Computed values

Calculations on tetragonal GaAs (No. 107) (at 1.5 GPa) with LDA yield a Fermi-level density of states of 0.402 states/eV per atom and a ⟨vF⟩ of 8.745 10⁵ m/s.
Calculations on hexagonal MgCo6Ge6 (No. 191) with PBE yield a net spin moment of 0.00 μB/atom.